{"compound": "cubic Ag3 Li1 Se4 Ti1", "space_group": "P-43m, no. 215", "method": "GGA-PBEsol", "hole conductivity effective mass (directional harmonic mean) [m_e]": 0.543, "Hill-averaged shear modulus G_H [GPa]": 12.91, "Hill Young's modulus E_H [GPa]": 34.51, "elastic constant C11 [GPa]": 59.76, "elastic constant C12 [GPa]": 22.85}
{"compound": "tetragonal Au1 Cs1 S2", "space_group": "P4/mbm, no. 127", "method": "GGA-PBEsol", "hole conductivity effective mass (directional harmonic mean) [m_e]": 1.037, "Hill-averaged shear modulus G_H [GPa]": 12.91, "Hill Young's modulus E_H [GPa]": 33.23, "elastic constant C11 [GPa]": 33.10, "elastic constant C12 [GPa]": 14.94}
{"compound": "triclinic ordered HfTe0.5Se0.5S4", "space_group": "P-1, no. 2", "method": "r2SCAN+D3(BJ)+SOC", "hole conductivity effective mass (directional harmonic mean) [m_e]": 0.321}
{"compound": "tetragonal Li1 Mg1 Na1 Se2", "space_group": "I-4m2, no. 119", "method": "TM", "hole conductivity effective mass (directional harmonic mean) [m_e]": 0.768}
{"compound": "CsInZrF6", "space_group": "C2", "method": "GGA-PBEsol", "remark": "doubtful", "hole conductivity effective mass (directional harmonic mean) [m_e]": 4.667}
{"compound": "trigonal P1 Rb1 Sn1", "space_group": "P3m1, no. 156", "method": "WC", "hole conductivity effective mass (directional harmonic mean) [m_e]": 0.363}
{"compound": "trigonal H2 S1 Sr2", "space_group": "P-3m1, no. 164", "method": "SCAN+rVV10", "hole conductivity effective mass (directional harmonic mean) [m_e]": 0.573}
{"compound": "rhombohedral Cs1 La1 O2", "space_group": "R-3m, no. 166", "method": "GGA-PBEsol", "hole conductivity effective mass (directional harmonic mean) [m_e]": 1.059, "Hill-averaged shear modulus G_H [GPa]": 34.16, "Hill Young's modulus E_H [GPa]": 88.54, "elastic constant C11 [GPa]": 152.8, "elastic constant C12 [GPa]": 55.87}
{"compound": "Na2Ag2ThS4", "space_group": "C2/m", "method": "r2SCAN+D4", "hole conductivity effective mass (directional harmonic mean) [m_e]": 0.865}
{"compound": "orthorhombic S3 Te4 Zn7", "space_group": "Imm2, no. 44", "method": "r²SCAN", "hole conductivity effective mass (directional harmonic mean) [m_e]": 0.289}
{"compound": "orthorhombic Ba2 O3 Sr1", "space_group": "Immm, no. 71", "method": "mBJ", "remark": "doubtful", "hole conductivity effective mass (directional harmonic mean) [m_e]": 1.103}
{"compound": "Cd3MgSe2Te2", "space_group": "P3m1", "method": "LDA", "hole conductivity effective mass (directional harmonic mean) [m_e]": 0.219}
{"compound": "trigonal Ba1 Mg2 O8 P2", "space_group": "P-3, no. 147", "method": "GGA-PBEsol", "remark": "doubtful", "hole conductivity effective mass (directional harmonic mean) [m_e]": 5.963}
{"compound": "monoclinic Mg5 S2 Te4 Zn1", "space_group": "Cm, no. 8", "method": "r2SCAN+rVV10", "hole conductivity effective mass (directional harmonic mean) [m_e]": 0.698, "ΔH_mix relative to Zn3STe2 (Imm2) and Mg3STe2 (Imm2) [meV/atom]": 21.48}
{"compound": "rhombohedral Mg1 O6 Sc2 Zn2", "space_group": "R3m, no. 160", "method": "GGA-PBEsol", "hole conductivity effective mass (directional harmonic mean) [m_e]": 1.078, "Hill-averaged shear modulus G_H [GPa]": 52.99, "Hill Young's modulus E_H [GPa]": 142.1, "elastic constant C11 [GPa]": 241.1, "elastic constant C12 [GPa]": 143.8}
{"compound": "monoclinic Ge1 O5 Si1 Zn1", "space_group": "C2/c, no. 15", "method": "AM05+U", "remark": "doubtful", "hole conductivity effective mass (directional harmonic mean) [m_e]": 2.494}
{"compound": "LiAgGa2Se4", "space_group": "I-42m", "method": "r2SCAN+D3(BJ)", "remark": "doubtful", "hole conductivity effective mass (directional harmonic mean) [m_e]": 0.445}
{"compound": "orthorhombic Cl5 Sb1 Sr4", "space_group": "Immm, no. 71", "method": "GGA-PBEsol", "hole conductivity effective mass (directional harmonic mean) [m_e]": 0.488, "Hill-averaged shear modulus G_H [GPa]": 14.97, "Hill Young's modulus E_H [GPa]": 38.42, "Poisson's ratio (Hill)": 0.283, "aggregate compressional wave velocity V_P [km s⁻¹]": 3.803}
{"compound": "ScYS3", "space_group": "R3c", "method": "r²SCAN", "hole conductivity effective mass (directional harmonic mean) [m_e]": 0.569}
{"compound": "KCs2F3", "space_group": "I4/mmm", "method": "LDA", "remark": "doubtful: it relaxed to a cell whose proportions differ from the given one's by over 8%", "hole conductivity effective mass (directional harmonic mean) [m_e]": 8.064}
{"compound": "orthorhombic In1 O7 Sb1 Y2", "space_group": "Ama2, no. 40", "method": "r²SCAN", "hole conductivity effective mass (directional harmonic mean) [m_e]": 2.241}
{"compound": "MgZnY4O8", "space_group": "F-43m", "method": "optPBE-vdW", "hole conductivity effective mass (directional harmonic mean) [m_e]": 1.226, "Hill-averaged shear modulus G_H [GPa]": 62.04, "Hill Young's modulus E_H [GPa]": 158.2, "maximum zone-centre vibrational frequency of the computational cell [cm^-1]": 537.1, "Poisson's ratio (Hill)": 0.275, "aggregate compressional wave velocity V_P [km s⁻¹]": 6.555}
{"compound": "rhombohedral ordered MgSi0.5Ge0.5Se3", "space_group": "R3, no. 146", "method": "HSE", "hole conductivity effective mass (directional harmonic mean) [m_e]": 0.476, "ΔH_mix relative to MgGeSe3 (R-3) and MgSiSe3 (R-3) [meV/atom]": 1.160}
{"compound": "monoclinic Ga1 In1 N6 Sc4", "space_group": "C2/m, no. 12", "method": "GGA-PBEsol", "hole conductivity effective mass (directional harmonic mean) [m_e]": 0.537, "Hill-averaged shear modulus G_H [GPa]": 128.1, "Hill Young's modulus E_H [GPa]": 318.2, "Poisson's ratio (Hill)": 0.242, "aggregate compressional wave velocity V_P [km s⁻¹]": 8.216}
{"compound": "tetragonal F2 Ge1 Sr2 Te2", "space_group": "P-4m2, no. 115", "method": "SCAN+rVV10", "hole conductivity effective mass (directional harmonic mean) [m_e]": 0.629}
{"compound": "tetragonal lithium aluminum disulfide", "space_group": "I-42d, no. 122", "method": "r²SCAN", "hole conductivity effective mass (directional harmonic mean) [m_e]": 0.757}
{"compound": "BaSr2Al2MoO9", "space_group": "P-3m1", "method": "GGA-PBEsol", "remark": "doubtful", "hole conductivity effective mass (directional harmonic mean) [m_e]": 1.196}
{"compound": "Na2TeBr4I2", "space_group": "C2/m", "method": "GGA-PBEsol", "hole conductivity effective mass (directional harmonic mean) [m_e]": 2.101, "Hill-averaged shear modulus G_H [GPa]": 4.57, "Hill Young's modulus E_H [GPa]": 12.25, "Poisson's ratio (Hill)": 0.340, "aggregate compressional wave velocity V_P [km s⁻¹]": 2.129}
{"compound": "tetragonal Cl2 Cs2 F4 Se1", "space_group": "I4/m, no. 87", "method": "r²SCAN", "hole conductivity effective mass (directional harmonic mean) [m_e]": 3.617}
{"compound": "orthorhombic ordered CdCl1.5Br0.5", "space_group": "Pmm2, no. 25", "method": "r2SCAN+D3(BJ)", "hole conductivity effective mass (directional harmonic mean) [m_e]": 0.892}
{"compound": "rhombohedral ordered In0.6Al0.4P0.6As0.4", "space_group": "R3m, no. 160", "method": "r²SCAN", "hole conductivity effective mass (directional harmonic mean) [m_e]": 0.228}
{"compound": "tetragonal ordered Mg0.5Zn0.5BeS2", "space_group": "P-42m, no. 111", "method": "GGA-PBEsol", "hole conductivity effective mass (directional harmonic mean) [m_e]": 0.507, "Hill-averaged shear modulus G_H [GPa]": 37.40, "Hill Young's modulus E_H [GPa]": 97.12, "elastic constant C11 [GPa]": 109.7, "elastic constant C12 [GPa]": 62.09, "elastic constant C13 [GPa]": 63.61}